Calculated properties

formula & space group & system & theory & remark & result & experiment \\
\hline
ZrSSe & - & sheet & DFT (PBE) & - & average nearest-neighbor distance 2.616 Å; distance between the outermost atomic planes 3.028 Å; a-axis lattice constant 3.742 Å; avg. NN distance at the Zr site (6 neighbors) 2.640 Å & - \\
WV2 & Fd-3m & on the lattice of TaV2 & DFT (PBE) & - & average nearest-neighbor distance 2.667 Å; avg. NN distance at the W site (16 neighbors) 2.990 Å & - \\
Sc$_{2}$ZrAs$_{2}$Se$_{2}$ & No. 47 & (001) in-plane biaxial strain of +2%, no out-of-plane cell relaxation & DFT-LDA & - & average nearest-neighbor distance 2.660 Å; shortest Sc–neighbor distance in the first coordination shell 2.654 Å; largest Sc–ligand distance in the first coordination shell 2.700 Å & - \\
MgZn$_{3}$S$_{2}$Se$_{2}$ & No. 8 & in the MgCd$_{3}$S$_{2}$Se$_{2}$ lattice & DFT (PBEsol) & - & average nearest-neighbor distance 2.523 Å; avg. NN distance at the Zn site (4 neighbors) 2.540 Å & - \\
LaGaSc$_{2}$O$_{6}$ & No. 146 & (10$\bar{1}$0) in-plane biaxial strain of -3.6%, no out-of-plane cell relaxation & DFT (PBE) & - & average nearest-neighbor distance 2.017 Å; shortest Sc–neighbor distance in the first coordination shell 2.014 Å; largest Sc–ligand distance in the first coordination shell 2.199 Å & - \\
Sc$_{3}$In$_{2}$N$_{5}$ & No. 12 & ε = -2.25% along [001], all other strain components zero & DFT (PBE) & - & average nearest-neighbor distance 2.239 Å; shortest N–neighbor distance in the first coordination shell 2.215 Å; largest N–ligand distance in the first coordination shell 2.335 Å & - \\
L12 ScIn$_{3}$ & - & (001) in-plane biaxial strain of +2%, no out-of-plane cell relaxation & DFT (PBEsol) & - & average nearest-neighbor distance 3.179 Å; shortest In–neighbor distance in the first coordination shell 3.179 Å; largest In–ligand distance in the first coordination shell 3.210 Å & - \\
TaNb$_{4}$N$_{5}$ & No. 187 & (0001) in-plane biaxial strain of +1.5%, no out-of-plane cell relaxation & DFT (PBEsol) & - & average nearest-neighbor distance 2.233 Å; shortest Nb–neighbor distance in the first coordination shell 2.233 Å; largest Nb–ligand distance in the first coordination shell 2.242 Å & - \\
Zr$_{3}$Si$_{3}$N$_{8}$ & No. 146 & in the Ge$_{3}$Si$_{3}$N$_{8}$ lattice & DFT-LDA & - & average nearest-neighbor distance 1.852 Å; avg. NN distance at the Zr site (4 neighbors) 2.045 Å & - \\
β-mercury sulfide & No. 216 & - & DFT (PBEsol) & - & average nearest-neighbor distance 2.550 Å; a-axis lattice constant 5.889 Å; avg. NN distance at the S site (4 neighbors) 2.550 Å & a = 5.852 Å (sphalerite, 298 K) \\
matlockite-type CaFCl & - & in the SrFCl lattice & DFT-LDA & - & average nearest-neighbor distance 2.603 Å; avg. NN distance at the Ca site (4 neighbors) 2.376 Å & - \\
NaInO$_{2}$ (sodium indate) & No. 12 & in the NaFeO$_{2}$ lattice & DFT (PBE) & - & average nearest-neighbor distance 2.176 Å; avg. NN distance at the In site (6 neighbors) 2.154 Å & - \\
Fe2Pt3Ni3 & P4mm & +2% biaxial strain in the (001) plane, other dimensions held & DFT (PBEsol) & - & average nearest-neighbor distance 2.548 Å; shortest Ni–neighbor distance in the first coordination shell 2.487 Å; largest Ni–ligand distance in the first coordination shell 2.701 Å & - \\
Hf7V & P-6m2 & +2% biaxial strain in the (0001) plane, other dimensions held & DFT (PBEsol) & doubtful & average nearest-neighbor distance 3.001 Å; shortest V–neighbor distance in the first coordination shell 2.811 Å; largest V–ligand distance in the first coordination shell 3.205 Å & - \\
AlB$_{2}$ (aluminum diboride) & No. 191 & (10$\bar{1}$0) in-plane biaxial strain of +2.25%, no out-of-plane cell relaxation & DFT (PBEsol) & - & average nearest-neighbor distance 1.959 Å; shortest B–neighbor distance in the first coordination shell 1.737 Å; largest B–ligand distance in the first coordination shell 1.760 Å & - \\
KCdF$_{3}$ (potassium cadmium fluoride) & No. 123 & in the KCoF$_{3}$ lattice & r2SCAN meta-GGA & - & average nearest-neighbor distance 2.180 Å; avg. NN distance at the Cd site (6 neighbors) 2.017 Å & - \\
Cs (cesium) & No. 229 & uniaxial strain ε = -0.8% along [001] & r2SCAN meta-GGA & doubtful & average nearest-neighbor distance 5.418 Å; shortest Cs–neighbor distance in the first coordination shell 5.418 Å; largest Cs–ligand distance in the first coordination shell 5.418 Å & - \\
AgInSSe & No. 156 & in the AuInSSe lattice & PBE+D3(BJ) & - & average nearest-neighbor distance 2.556 Å; avg. NN distance at the Ag site (3 neighbors) 2.552 Å & - \\
Si$_{3}$C$_{2}$Ge & No. 119 & ε = +1.6% along [110], all other strain components zero & DFT (PBEsol) & - & average nearest-neighbor distance 2.001 Å; shortest Ge–neighbor distance in the first coordination shell 2.325 Å; largest Ge–ligand distance in the first coordination shell 2.325 Å & - \\
Ti$_{2}$NiZn & No. 123 & in the Mn$_{2}$NiZn lattice & DFT (PBEsol) & - & average nearest-neighbor distance 2.500 Å; avg. NN distance at the Ti site (14 neighbors) 2.687 Å & - \\
SrCoOSe & No. 63 & in the BaCoOSe lattice & DFT (PBEsol) & - & average nearest-neighbor distance 2.271 Å; avg. NN distance at the Sr site (10 neighbors) 3.098 Å & - \\
BNbC$_{2}$ & No. 186 & in the BVC$_{2}$ lattice & DFT (PBEsol) & - & average nearest-neighbor distance 1.737 Å; avg. NN distance at the Nb site (4 neighbors) 2.063 Å & - \\
orthorhombic magnesium germanium nitride & - & ε = +3% along [010], all other strain components zero & DFT (PBEsol) & - & average nearest-neighbor distance 1.930 Å; shortest Ge–neighbor distance in the first coordination shell 1.868 Å; largest Ge–ligand distance in the first coordination shell 1.891 Å & - \\
ScB$_{3}$N$_{4}$ & No. 187 & in the AlB$_{3}$N$_{4}$ lattice & PBE+D3(BJ) & - & average nearest-neighbor distance 1.565 Å; avg. NN distance at the Sc site (3 neighbors) 1.564 Å & - \\
Hf$_{3}$SnO$_{8}$ & No. 12 & in the Ge$_{3}$SnO$_{8}$ lattice & r2SCAN meta-GGA & - & average nearest-neighbor distance 1.969 Å; avg. NN distance at the Hf site (6 neighbors) 1.980 Å & - \\
KYPt$_{2}$As$_{2}$ & No. 25 & in the KYPt$_{2}$Sb$_{2}$ lattice & DFT (PBE) & - & average nearest-neighbor distance 2.723 Å; average distance from the As site to its first coordination shell 2.558 Å & - \\
PbSiP$_{2}$ & No. 156 & (0001) in-plane biaxial strain of +1.6%, no out-of-plane cell relaxation & PBE+D3(BJ) & - & average nearest-neighbor distance 2.360 Å; shortest Pb–neighbor distance in the first coordination shell 2.645 Å; largest Pb–ligand distance in the first coordination shell 2.645 Å & - \\
Al7PAs6 & R3m & on the lattice of Ga7PAs6 & DFT (PBE) & - & average nearest-neighbor distance 2.464 Å; avg. NN distance at the Al site (4 neighbors) 2.473 Å & - \\
Mo$_{4}$S$_{5}$Se$_{3}$ & No. 156 & (0001) in-plane biaxial strain of +2%, no out-of-plane cell relaxation & PBE+D3(BJ) & - & average nearest-neighbor distance 2.458 Å; shortest Mo–neighbor distance in the first coordination shell 2.417 Å; largest Mo–ligand distance in the first coordination shell 2.532 Å & - \\
pyrochlore Lu2Ti2O7 & Fd-3m & -3% biaxial strain in the (001) plane, other dimensions held & DFT (PBEsol) & - & average nearest-neighbor distance 1.963 Å; shortest Lu–neighbor distance in the first coordination shell 2.105 Å; largest Lu–ligand distance in the first coordination shell 2.346 Å & - \\
siderite (iron carbonate) & - & +6.75% shear, axes [1$\bar{1}$00] and [0001] & DFT (PBEsol) & - & average nearest-neighbor distance 1.447 Å; shortest Fe–neighbor distance in the first coordination shell 2.059 Å; largest Fe–ligand distance in the first coordination shell 2.161 Å & - \\
La$_{3}$In$_{4}$Cl & No. 140 & (100) in-plane biaxial strain of -4.5%, no out-of-plane cell relaxation & DFT (PBEsol) & - & average nearest-neighbor distance 2.858 Å; shortest Cl–neighbor distance in the first coordination shell 2.779 Å; largest Cl–ligand distance in the first coordination shell 3.265 Å & - \\